| compound | system | theory | remark | result |
|---|---|---|---|---|
| F_O defect in melt-quenched amorphous InGaZnO₄ (quench rate: 270 K/ps) | at an O site originally bonded to Ga at 1.83 Å, Zn at 2.02 Å, In at 2.14 Å, In at 2.21 Å | DD-PBE0 | a learned potential made the glass; not checked against measurements; one site in one model | O-vacancy filling reaction energy vs. ½F₂ (q_empty = 0, q_filled = +1, EF at CBM, favorable below zero) -3.77 eV; O-vacancy filling reaction energy vs. ½F₂ (q_empty = +2, q_filled = +1, EF at CBM, favorable below zero) -5.00 eV |
| O-site Cl in amorphous In-Ga mixed oxide ([In]:[Ga] = 3:1) | mean over sites | HISS | a learned potential made the glass; not checked against measurements; the sites that gave a value needn't be typical | O-vacancy filling reaction energy vs. ½Cl₂ (q_empty = 0, q_filled = +1, EF at CBM, favorable below zero) -1.76 eV |
| N_O in amorphous In-Ga-Zn-O (In:Ga:Zn = 2:1:1) | mean over sites | HSE06 (relaxed in HSE06) | a learned potential made the glass; not checked against measurements, and a related check on crystals missed | O-vacancy filling reaction energy vs. ½N₂ (q_empty = 0, q_filled = -1, EF at CBM, favorable below zero) 0.43 eV; O-vacancy filling reaction energy vs. ½N₂ (q_empty = +2, q_filled = -1, EF at CBM, favorable below zero) 0.28 eV |
| O-site N in amorphous In-Zn mixed oxide ([In]:[Zn] = 1:5) | at an O site originally bonded to Zn at 1.96 Å, Zn at 1.98 Å, Zn at 2.00 Å, In at 2.23 Å | HSE06 (relaxed in HSE06) | a learned potential made the glass; not checked against measurements, and a related check on crystals missed; one site in one model | O-vacancy filling reaction energy vs. ½N₂ (q_empty = 0, q_filled = -1, EF at CBM, favorable below zero) 0.50 eV; O-vacancy filling reaction energy vs. ½N₂ (q_empty = +2, q_filled = -1, EF at CBM, favorable below zero) 0.28 eV |
| N_O in amorphous In-Ga-Zn-O (In:Ga:Zn = 2:1:2) | at an O site originally bonded to Ga at 1.82 Å, Ga at 1.85 Å, Zn at 1.98 Å | r²SCAN | a learned potential made the glass; not checked against measurements, and a related check on crystals missed; one site in one model | O-vacancy filling reaction energy vs. ½N₂ (q_empty = 0, q_filled = -1, EF at CBM, favorable below zero) 0.35 eV; O-vacancy filling reaction energy vs. ½N₂ (q_empty = +2, q_filled = -1, EF at CBM, favorable below zero) 1.15 eV |
| F on O's site in amorphous In-Ga-Zn oxide (In:Ga:Zn = 1:3:6) | at an O site originally bonded to Ga at 1.83 Å, Zn at 2.04 Å, In at 2.13 Å | HISS | a learned potential made the glass; not checked against measurements; one site in one model | O-vacancy filling reaction energy vs. ½F₂ (q_empty = 0, q_filled = +1, EF at CBM, favorable below zero) -4.57 eV; O-vacancy filling reaction energy vs. ½F₂ (q_empty = +2, q_filled = +1, EF at CBM, favorable below zero) -4.89 eV |
| N_O in amorphous In-Ga-Zn-O (In:Ga:Zn = 1:1:4) | at an O site originally bonded to Ga at 1.85 Å, Ga at 1.85 Å, Zn at 1.92 Å | HISS | a learned potential made the glass; not checked against measurements, and a related check on crystals missed; one site in one model | O-vacancy filling reaction energy vs. ½N₂ (q_empty = 0, q_filled = -1, EF at CBM, favorable below zero) -1.19 eV; O-vacancy filling reaction energy vs. ½N₂ (q_empty = +2, q_filled = -1, EF at CBM, favorable below zero) -2.06 eV |
| O-site N in amorphous In-Ga mixed oxide ([In]:[Ga] = 1:2) | at an O site originally bonded to Ga at 1.88 Å, Ga at 1.91 Å, Ga at 1.95 Å | DD-PBE0 | a learned potential made the glass; not checked against measurements, and a related check on crystals missed; one site in one model | O-vacancy filling reaction energy vs. ½N₂ (q_empty = 0, q_filled = -1, EF at CBM, favorable below zero) -1.42 eV; O-vacancy filling reaction energy vs. ½N₂ (q_empty = +2, q_filled = -1, EF at CBM, favorable below zero) -2.37 eV |
| N on O's site in amorphous Ga2O3 | at an O site originally bonded to Ga at 1.85 Å, Ga at 1.85 Å, Ga at 1.96 Å | DD-PBE0 | a learned potential made the glass; not checked against measurements, and a related check on crystals missed; one site in one model | O-vacancy filling reaction energy vs. ½N₂ (q_empty = 0, q_filled = -1, EF at CBM, favorable below zero) -0.41 eV; O-vacancy filling reaction energy vs. ½N₂ (q_empty = +2, q_filled = -1, EF at CBM, favorable below zero) -2.81 eV |
| N_O in amorphous In-Ga-Zn-O (In:Ga:Zn = 1:1:2) | at an O site originally bonded to Ga at 1.92 Å, Zn at 1.94 Å, Zn at 2.03 Å, In at 2.20 Å | DD-PBE0 | a learned potential made the glass; not checked against measurements, and a related check on crystals missed; one site in one model | O-vacancy filling reaction energy vs. ½N₂ (q_empty = 0, q_filled = -1, EF at CBM, favorable below zero) -0.48 eV; O-vacancy filling reaction energy vs. ½N₂ (q_empty = +2, q_filled = -1, EF at CBM, favorable below zero) -1.26 eV |
| O-site Cl in amorphous In-Ga mixed oxide ([In]:[Ga] = 1:5) | at an O site originally bonded to Ga at 1.84 Å, Ga at 1.84 Å, Ga at 1.92 Å | DD-PBE0 | a learned potential made the glass; not checked against measurements; one site in one model; includes a lasting rearrangement of the glass | O-vacancy filling reaction energy vs. ½Cl₂ (q_empty = 0, q_filled = +1, EF at CBM, favorable below zero) -0.89 eV; O-vacancy filling reaction energy vs. ½Cl₂ (q_empty = +2, q_filled = +1, EF at CBM, favorable below zero) -3.64 eV |
| N on O's site in amorphous In-Zn oxide (In:Zn = 2:1) | mean over sites | DD-PBE0 | a learned potential made the glass; not checked against measurements, and a related check on crystals missed | O-vacancy filling reaction energy vs. ½N₂ (q_empty = +2, q_filled = -1, EF at CBM, favorable below zero) 1.31 eV |
| F_O in amorphous In-Ga-Zn-O (In:Ga:Zn = 1:2:1) | at an O site originally bonded to Ga at 1.84 Å, Zn at 1.92 Å, In at 2.10 Å | HSE06 (relaxed in HSE06) | a learned potential made the glass; not checked against measurements; one site in one model | O-vacancy filling reaction energy vs. ½F₂ (q_empty = 0, q_filled = +1, EF at CBM, favorable below zero) -4.37 eV; O-vacancy filling reaction energy vs. ½F₂ (q_empty = +2, q_filled = +1, EF at CBM, favorable below zero) -4.52 eV |
| N_O in amorphous In-Ga-Zn-O (In:Ga:Zn = 5:1:6) | at an O site originally bonded to In at 1.99 Å, In at 2.19 Å, In at 2.20 Å, In at 2.24 Å | HSE | a learned potential made the glass; not checked against measurements, and a related check on crystals missed; one site in one model | O-vacancy filling reaction energy vs. ½N₂ (q_empty = 0, q_filled = -1, EF at CBM, favorable below zero) 0.86 eV; O-vacancy filling reaction energy vs. ½N₂ (q_empty = +2, q_filled = -1, EF at CBM, favorable below zero) 0.90 eV |
| O-site N in amorphous Ga-Zn mixed oxide ([Ga]:[Zn] = 1:2) | at an O site originally bonded to Ga at 1.89 Å, Zn at 1.96 Å, Zn at 2.01 Å, Zn at 2.02 Å | DD-PBE0 | a learned potential made the glass; not checked against measurements, and a related check on crystals missed; one site in one model | O-vacancy filling reaction energy vs. ½N₂ (q_empty = 0, q_filled = -1, EF at CBM, favorable below zero) -0.36 eV; O-vacancy filling reaction energy vs. ½N₂ (q_empty = +2, q_filled = -1, EF at CBM, favorable below zero) -1.89 eV |
| N on O's site in amorphous In-Zn oxide (In:Zn = 1:3) | at an O site originally bonded to Zn at 1.99 Å, Zn at 2.02 Å, In at 2.13 Å, In at 2.30 Å | DD-PBE0 | a learned potential made the glass; not checked against measurements, and a related check on crystals missed; one site in one model | O-vacancy filling reaction energy vs. ½N₂ (q_empty = 0, q_filled = -1, EF at CBM, favorable below zero) 0.01 eV; O-vacancy filling reaction energy vs. ½N₂ (q_empty = +2, q_filled = -1, EF at CBM, favorable below zero) -0.33 eV |